First-principles data

Calculations on calcite-type GaBO₃ (space group R-3c) with DFT-LDA yield a calculated largest eigenvalue gap in the neighborhood of the Fermi level of 3.756 eV and a calculated HOMO-LUMO gap of 3.756 eV. Calculations on a two-dimensional structure of rhombohedral Bi₂Se₃ (space group R-3m) (3-layer stack) with DFT-LDA yield an EA of 5.44 eV. With r²SCAN, we obtain for NbZrCN (space group P3m1) a calculated bandgap of 0.00 eV. With r2SCAN+D3(BJ), we obtain for a two-dimensional structure of ordered InSe₀.₅S₀.₅ (space group Cm) (3-layer stack) an average nearest-neighbor distance ⟨dNN⟩ of 2.584 Å, a thickness d from the bottommost to the topmost atom of 12.31 Å and an average layer spacing d_avg of 4.594 Å. With DFT-LDA, we obtain for a two-dimensional structure of PdBr₂ (space group R-3m) (1L) a cleaving energy of 0.37 J m⁻². Calculations on Ti3Se4 (space group P63/m) with SevenNet-l3i5 (machine-learned potential) yield a formation energy of -1.24 eV atom⁻¹. With optB86b-vdW, we obtain for Cu3Au-type TiZn₃(111) (t_film = 4.5 Å) (remark: doubtful: it includes the strain energy of another functional's geometry) a surface formation energy of 1.44 J m⁻². With GGA-PBEsol, we obtain for SrLa (space group P-6m2) a DOS near EF (about ±0.2 eV) of 1.698 states/eV per atom and a mean magnitude of the group velocity on the Fermi surface of 2.301 10⁵ m/s.